Simulation summary

Q: What does HSE06 give for a pair made of substitutional P on the C site and interstitial C in 4H-silicon carbide (remark: P_C–C_i(+3) has rearranged away from the named sites)?
A: The charge-state transition level (3+/2+) referenced to the VBM is 0.52 eV and the charge-state transition level (3+/2+) under the CBM is 2.62 eV.